Calculated properties

Crystal	Symmetry	System	Theory	Remark	Result
Si8CGe7	Cm	Sb substituting for Si (site 6 of 6), 1 in 24	r2SCAN meta-GGA	doubtful: a label or description may not fit the structure that was computed	mean distance from the doped site to its nearest neighbour 2.582 Å
monoclinic BaLi2SiSSe3	Cm	Cl_S, 1 out of 8	HSE06 hybrid DFT	doubtful: a label or description may not fit the structure that was computed	mean distance from the doped site to its nearest neighbour 2.447 Å
Hg3HfS2Cl6	P21/c	Te substituting for Cl (site 2 of 3), 1 in 24	GGA-PBEsol	doubtful: a label or description may not fit the structure that was computed	mean distance from the doped site to its nearest neighbour 2.716 Å
monoclinic HfS3	P21/m	Cr_S (site 2 of 3), 1 out of 24	r2SCAN+rVV10	-	mean distance from the doped site to its nearest neighbour 2.424 Å; change in volume per atom -1.839 %
trigonal NaCsPH	P3m1	Ge_P, 25% Ge substitution	r2SCAN meta-GGA	doubtful	mean distance from the doped site to its nearest neighbour 1.616 Å
ReOCl4	I4	P substituting for O, 1 in 5	r2SCAN+rVV10	-	mean distance from the doped site to its nearest neighbour 2.059 Å; change in volume per atom 5.183 %
RbAgC2	P4/mmm	As substituting for C, 1 in 16	r2SCAN meta-GGA	-	mean distance from the doped site to its nearest neighbour 1.751 Å; change in volume per atom 1.183 %
scheelite-type MoCaO4	I41/a	Si_O, 1 out of 16	HSE06 hybrid DFT	-	mean distance from the doped site to its nearest neighbour 1.678 Å; change in volume per atom 6.556 %
trigonal InSiTe3	P-31m	Rh_Te, 16.7% Rh substitution	r2SCAN+D3(BJ)	-	mean distance from the doped site to its nearest neighbour 2.284 Å; change in volume per atom -15.80 %
ScAg2CoF7	Imma	Cl substituting for F (next to 1 Sc), 1 in 28	r2SCAN meta-GGA	not the ground state; doubtful: a label or description may not fit the structure that was computed	mean distance from the doped site to its nearest neighbour 2.510 Å
monoclinic CuTlPSe3	P21/c	Mg_Tl, 1 out of 8	r2SCAN meta-GGA	doubtful: a label or description may not fit the structure that was computed	mean distance from the doped site to its nearest neighbour 2.595 Å
rhombohedral TiTlCs2Cl6	R-3	Te_Cl, 1 out of 18	r2SCAN meta-GGA	-	mean distance from the doped site to its nearest neighbour 2.548 Å; change in volume per atom 1.607 %
monoclinic ZrSe3	P21/m	Zn_Se (site 2 of 3), 1 out of 24	r2SCAN+rVV10	doubtful: a label or description may not fit the structure that was computed	mean distance from the doped site to its nearest neighbour 2.397 Å
BiSrSe2F	-	Ge_Bi in a sheet, 1 out of 4	r2SCAN meta-GGA	-	mean distance from the doped site to its nearest neighbour 2.363 Å
cubic Tl2GeF6	Fm-3m	O_F, 1 out of 24	r2SCAN meta-GGA	-	mean distance from the doped site to its nearest neighbour 1.835 Å; change in volume per atom -2.405 %
cubic AgBC4N4	P-43m	As_C, 1 out of 16	GGA-PBEsol	-	mean distance from the doped site to its nearest neighbour 1.611 Å; change in volume per atom 3.893 %
tetragonal RbCl2	I4/mmm	Se_Cl (6-fold site), 1 out of 20	r2SCAN meta-GGA	doubtful: the cell's symmetry or starting geometry may have kept it from a lower structure	mean distance from the doped site to its nearest neighbour 2.226 Å
monoclinic Cd3PI3	Pm	Hg_Cd (site 2 of 3), 1 out of 12	HSE06 hybrid DFT	doubtful: two programs disagree under PBEsol	mean distance from the doped site to its nearest neighbour 2.417 Å
triclinic CuAg2AsO4	P1	Cl_O (site 3 of 4), 1 out of 16	r2SCAN meta-GGA	-	mean distance from the doped site to its nearest neighbour 2.401 Å; change in volume per atom 7.080 %
rhombohedral LaNa2O6I	R-3	F_O, 1 out of 18	HSE06 hybrid DFT	doubtful: a label or description may not fit the structure that was computed	mean distance from the doped site to its nearest neighbour 2.224 Å
SrTaF7	P21/m	Se substituting for F (site 3 of 5), 1 in 28	r2SCAN meta-GGA	-	mean distance from the doped site to its nearest neighbour 2.578 Å; change in volume per atom 5.014 %
triclinic Mo2TlO2Cl7	P-1	Sb_Mo (5-fold site), 1 out of 8	GGA-PBEsol	-	mean distance from the doped site to its nearest neighbour 1.804 Å; change in volume per atom 7.037 %
wolframite-type InVO4	P2/c	P substituting for O (2-fold site), 3.12% P	r2SCAN meta-GGA	-	mean distance from the doped site to its nearest neighbour 1.634 Å
rhombohedral YRb2CsI6	R3	Se_I (site 1 of 2), 1 out of 18	r2SCAN meta-GGA	-	mean distance from the doped site to its nearest neighbour 2.738 Å; change in volume per atom -2.750 %